Simulation summary

Formula & Symmetry & Theory & Atomic volume [Å³/atom] \\
\hline
ordered Cs$_{0.5}$Rb$_{1.5}$CdPb & Pm & GGA-PBEsol & 42 \\
Sc$_5$SiS$_4$ & I4/m & PET-MAD-S 1.6 (machine-learned potential) & 18 \\
CdHg4Se4Te & I-4m2 & Stillinger-Weber (force field) & 29 \\
Fe$_4$Pt$_3$Ni$_2$ & C2/m & PET-OMat-S (machine-learned potential) & 13 \\
In$_2$AlNP$_2$ & Imm2 & GGA-PBEsol & 20 \\
KPtF$_6$ & R$\bar{3}$ & r²SCAN & 14 \\
In5P4Sb & I-4 & GFN1-xTB (tight binding) & 28 \\
LaAgS$_2$O$_8$ & P$\bar{3}$m1 & WC & 15 \\